Simulation summary

## amorphous SiOₓ with x = 1.75 (modelled as Si40O70), one N2 molecule, at one cell's bottleneck, in a ring of 7 Si and 6 O atoms, centred 2.13 Å from the nearest atom of the undisturbed glass, closest contact N to O 2.56 Å, at the transition state
r2SCAN+rVV10 results
remark: the glass is a bond-switching model
net charge of the molecule from Bader analysis: -0.03 e
length of the intramolecular bond (r_intra): 1.113 angstrom
maximum host-atom displacement: 0.49 angstrom
deformation energy of the glass: 0.45 eV

## LaAlO3 (amorphous), one H2 molecule, at one cell's bottleneck, in a ring of 1 Al, 3 La and 4 O atoms, centred 1.83 Å from the nearest atom of the undisturbed glass, closest contact H to O 1.89 Å, at the transition state
r2SCAN+rVV10 results
remark: a learned potential made the glass; for the intact gas, which may also react with the glass; a lower path may be missing
net charge of the molecule from Bader analysis: -0.04 e
length of the intramolecular bond (r_intra): 0.757 angstrom
maximum host-atom displacement: 0.50 angstrom
deformation energy of the glass: 0.69 eV

## amorphous Y2Si2O7, one H2 molecule, at one cell's lowest site, centred 2.57 Å from the nearest atom of the undisturbed glass, closest contact H to O 2.24 Å, at rest
r2SCAN+rVV10 results
remark: a learned potential made the glass
net charge of the molecule from Bader analysis: -0.02 e
length of the intramolecular bond (r_intra): 0.753 angstrom
maximum host-atom displacement: 0.08 angstrom
deformation energy of the glass: 0.03 eV

## GeS2 (amorphous), one CH4 molecule, site of lowest insertion energy in one supercell, nearest atom of the unperturbed glass 3.77 Å from its center, tightest contact H–S 3.24 Å, thermal motion neglected
r2SCAN+rVV10 results
remark: a learned potential made the glass
net charge of the molecule from Bader analysis: 0.00 e
maximum bond length in the molecule: 1.093 angstrom
maximum host-atom displacement: 0.04 angstrom
deformation energy of the glass: 0.00 eV

## GeSe2 (amorphous), one CO molecule, guest at the saddle point, in the migration bottleneck of one glass model, centred 2.44 Å from the nearest atom before gas insertion, tightest contact C to Se 2.56 Å
r2SCAN+rVV10 results
remark: a learned potential made the glass; a lower path may be missing
net charge of the molecule from Bader analysis: -0.15 e
length of the intramolecular bond (r_intra): 1.150 angstrom
maximum host-atom displacement: 0.78 angstrom
deformation energy of the glass: 0.38 eV

## MgSiO3 (amorphous), one H2O molecule, at one cell's bottleneck, in a ring of 2 Mg, 5 Si and 7 O atoms, centred 1.65 Å from the nearest atom of the undisturbed glass, closest contact H to O 1.65 Å, at the transition state
r2SCAN+rVV10 results
remark: a learned potential made the glass; for the intact gas, which may also react with the glass; a lower path may be missing
net charge of the molecule from Bader analysis: -0.06 e
maximum bond length in the molecule: 1.009 angstrom
maximum host-atom displacement: 0.80 angstrom
deformation energy of the glass: 1.40 eV

## amorphous SiO2 of low density, one NO molecule, at one cell's lowest site, centred 3.11 Å from the nearest atom of the undisturbed glass, closest contact N to O 2.94 Å, at rest
r2SCAN+rVV10 results
remark: the glass is a bond-switching model; the search can miss sites where the gas takes an electron or reacts
net charge of the molecule from Bader analysis: 0.00 e
guest-to-free-molecule spin moment ratio: 0.99
length of the intramolecular bond (r_intra): 1.164 angstrom
maximum host-atom displacement: 0.06 angstrom
deformation energy of the glass: 0.00 eV

## Na2Si2O5 (amorphous), one triplet O2 molecule, site of lowest insertion energy in one supercell, nearest atom of the unperturbed glass 2.8 Å from its center, tightest contact O–Na 2.62 Å, thermal motion neglected
r2SCAN+rVV10 results
remark: a learned potential made the glass; the search can miss sites where the gas takes an electron or reacts
net charge of the molecule from Bader analysis: -0.06 e
guest-to-free-molecule spin moment ratio: 0.98
length of the intramolecular bond (r_intra): 1.227 angstrom
maximum host-atom displacement: 0.12 angstrom
deformation energy of the glass: 0.02 eV

## amorphous Y2O3, one H2 molecule, at one cell's bottleneck, in a ring of 4 Y and 4 O atoms, centred 1 Å from the nearest atom of the undisturbed glass, closest contact H to O 1.61 Å, at the transition state
r2SCAN+rVV10 results
remark: a learned potential made the glass; bonds of the glass change; for the intact gas, which may also react with the glass
net charge of the molecule from Bader analysis: -0.08 e
length of the intramolecular bond (r_intra): 0.770 angstrom
maximum host-atom displacement: 1.15 angstrom
deformation energy of the glass: 0.62 eV

## OH-containing amorphous SiO2 (OH/Si molar ratio 1/6, cell composition Si36O75H6), one Cl2 molecule, site of lowest insertion energy in one supercell, nearest atom of the unperturbed glass 2.95 Å from its center, tightest contact Cl–O 2.91 Å, thermal motion neglected
r2SCAN+rVV10 results
remark: the glass is a bond-switching model
net charge of the molecule from Bader analysis: 0.01 e
length of the intramolecular bond (r_intra): 1.977 angstrom
maximum host-atom displacement: 0.95 angstrom
deformation energy of the glass: 0.09 eV